Simulation summary

GaAs, -3% (001) biaxial strain | r2SCAN | lowest optical phonon frequency at Γ (imaginary shown as negative): 279.8 cm⁻¹
LiRuN (#186), +2.4% (0001) biaxial strain | SevenNet-0 (machine-learned potential) | lowest optical phonon frequency at Γ (imaginary shown as negative): 35.21 cm⁻¹
ScIn2GaN4 (#156), +2.4% (0001) biaxial strain | GW (G0W0@PBEsol) | calculated smallest valence-to-conduction band gap at the same k-point: 1.299 eV
InGaAlP3 (#156) | GFN1-xTB (tight binding) | single-crystal elastic constant C44: 28.94 GPa | ν_VRH: 0.300 | theoretical Vickers hardness (H_v, empirical model): 4.918 GPa | longitudinal sound speed in the polycrystalline material: 5.608 km s⁻¹ | aggregate shear-wave velocity V_S: 2.995 km s⁻¹ | θ_D^el: 349.2 K
Pb3HfNb2O9 (Cmmm), -2.4% biaxial strain in the (001) plane | r2SCAN (remark: doubtful) | strain-induced change in total energy: 20.91 meV/atom
Al2Se2Te (#160) | vdW-DF-cx | density of electronic states g(E) within roughly 0.2 eV on either side of the Fermi level: 0.200 states/eV per atom
YSc4InN6 (Cm) | LDA (remark: doubtful: it includes the strain energy of another functional's geometry) | enthalpy of formation: -1.84 eV per atom
Sn3Ge3Si4 (#44) | LDA (remark: without LO-TO splitting) | highest Γ-point phonon frequency: 447 cm⁻¹
CdGeI4, atomically thin sheet | PBEsol | electron affinity (EA): 3.89 eV
NbMoCo6 (#187) | PBEsol (remark: doubtful) | spin polarization near E_F: 10.57 %
WMoSe6 (#51) | PBE | mass per unit volume: 4.140 g/cm³ | average nearest-neighbor distance: 2.355 angstrom | length of lattice vector a: 9.468 angstrom | length of lattice vector b: 9.473 angstrom | c: 6.740 angstrom | average first-shell bond length around the Se site: 2.415 angstrom
Ge2Si (#119), +2% (110) biaxial strain | rev-vdW-DF2 (remark: doubtful: the gap is so narrow that the bands may be inverted) | electron band mass: 0.12 m0
VOF3 (#30), +0.75% (100) biaxial strain | PBE+D3(BJ) | strain-induced change in total energy: -0.309 meV/atom | half-trace of the in-plane stress tensor (compression negative): 0.170 GPa
rhombohedral BiFeO3 (R3c), at 1.5 GPa | PBEsol+U | total magnetic moment per atom: 0.00 Bohr magnetons per atom; vs lab value: BiFeO3 (perovskite): saturation moment per atom 0.01 μB (in a saturating field, 5 K, weak ferromagnetism of canted antiferromagnet, epitaxial film, SQUID magnetometry)
KLuZr2O6 (#25) | PBE | enthalpy of formation: -3.12 eV per atom
WReS4 (#8), biaxially strained by +3% in the (100) plane, cell otherwise fixed | r²SCAN+D3(BJ) | strain-induced change in total energy: 16.68 meV/atom | half-trace of the in-plane stress tensor (compression negative): 4.710 GPa
Hf2PtNiGe2 (#115) | PBE | lowest optical phonon frequency at Γ (imaginary shown as negative): 104.6 cm⁻¹
LiBr (#194) | PBE | length of lattice vector a: 3.860 angstrom | c: 6.454 angstrom | mass per unit volume: 3.463 g/cm³ | average nearest-neighbor distance: 2.752 angstrom | minimum distance from Li to its nearest neighbors: 2.752 angstrom | longest Li–neighbour distance in the first coordination sphere: 2.752 angstrom; vs lab value: LiBr (Fm-3m): density 3.47 g/cm³ (single crystal, 298 K)
PbGe (#164) | PET-MAD-S 1.6 (machine-learned potential) | V/N: 32.2 Å³ per atom
Co2Cd2N (#65) | PET-OMat-S (machine-learned potential) (remark: not the ground state) | enthalpy of formation: 0.34 eV per atom
Sc2TaNbO8 (#3), +2.4% uniaxial deformation along [100], cell otherwise fixed | PBEsol (remark: doubtful) | harmonic average of the effective mass of holes over crystal directions: 2.304 m0
Sn3S5Se (P3m1), at 1.5 GPa | PBE+D3(BJ) | electron band mass: 0.32 m0
Mn5CuF12 (#65) | r2SCAN | total magnetic moment per atom: 0.22 Bohr magnetons per atom
MgZnO2 (#166), uniaxial strain ε = -2% along [0001] | PBEsol | calculated band gap: 2.64 eV; vs lab value: Mg0.5Zn0.5O (alloy): band gap 4.5 eV (film)
NdRh3C (#221) | revPBE | V/N: 15.3 Å³ per atom
NiRu3Al3 (#8) | PET-OMat-S (machine-learned potential) | enthalpy of formation: -0.43 eV per atom
ScInO3 (#148) | r2SCAN | calculated smallest valence-to-conduction band gap at the same k-point: 4.100 eV
Mo3VS7Se (#8), +2.25% shear, axes [001] and [010] | PBE+D3(BJ) | average nearest-neighbor distance: 2.377 angstrom | minimum distance from Mo to its nearest neighbors: 2.381 angstrom | longest Mo–neighbour distance in the first coordination sphere: 2.515 angstrom
Fe4Ni (#69), -2% (001) biaxial strain | PET-OMat-S (machine-learned potential) | V/N: 11.1 Å³ per atom
KLaZr2O6 (#38) | PBEsol | harmonic average of the effective mass of holes over crystal directions: 1.392 m0
ZnSnN2 (P-6m2), -1% uniaxial strain along [1-100] | PBEsol (remark: doubtful) | density of electronic states g(E) within roughly 0.2 eV on either side of the Fermi level: 0.107 states/eV per atom
GeSc2Se2Te2 (#119), biaxially strained by +2% in the (001) plane, cell otherwise fixed | PBEsol | calculated band gap: 0.36 eV